DFT results

Crystal	Case	Method	Remark	non-dissociative adsorption energy (negative if bound) [eV]
bare TiN(100)	bis(ethylcyclopentadienyl)ruthenium adsorbed on a full inhibitor layer of p-toluidine (bound by toluidine → C7H8N* + ½ H2; 5.6 per nm²), less one molecule per cell,, 1.78 nm² cell	r2SCAN+rVV10	not checked against measurements	-0.74